| compound | symmetry | case | method | average DOS within approximately ±0.4 eV of the Fermi level [states/eV per atom] |
|---|---|---|---|---|
| gold copper aluminum sulfide (AuCu<sub>2</sub>AlS<sub>4</sub>) | I-42m, #121 | Cd atom occupying an Al lattice site (Cd<sub>Al</sub>), 1 in 4 | r2SCAN meta-GGA | 0.613 |
| barium titanium oxide (BaTi<sub>4</sub>O<sub>6</sub>) | P4/mmm, #123 | neutral Ti vacancy (V<sub>Ti</sub>) (5-fold site), 33-atom cell | r2SCAN meta-GGA | 0.356 |